Calculated properties

crystal & functional & remark & activation barrier relative to the adsorbed reactant [eV] \\
\hline
reaction Ru(Cp)* → Ru(cyclo[CCHCHCHCH])* + H* on Ru(10-15) & RPBE//rev-vdW-DF2 & the barrier may be far too high, as the path may not begin at the reactant's lowest pose & 0.95 \\